Simulation summary

rock salt GaN with Dy on 8.33% of the cation sites, stress-free, one quasi-random Ga44Dy4N48 cell; PBEsol (remark: the same calculation in r2SCAN+rVV10 missed its lab check); relative energy with respect to the wurtzite phase: 717.4 meV per formula unit